Compound	Case	Functional	Remark	net Bader charge of the tantalum atom in the ground state [e]	Q_Bader of Ta (final state, incl. core-hole charge) [e]
Ta(110) (clean surface)	surface Ta atom (bonded to 10 Ta, and to W and Cl of the adsorbate; 0.1 Å below the adsorbate-free surface's top heavy atom) beside the adsorbed product of the step WCl4* → WCl3* + Cl* (earlier: WCl5 dissociates at its bond to Cl), areal coverage of 0.81 per square nanometer	r2SCAN on r2SCAN+rVV10 geometries	the product may have lower forms	0.20	-0.54